* L12 AuCu3 (space group Pm-3m): r²SCAN total magnetic moment per atom 0.0 Bohr magnetons per atom